First-principles data

At the HSEsol level, CdMgO2 in P1 shows a calculated band-gap energy of 2.3 eV.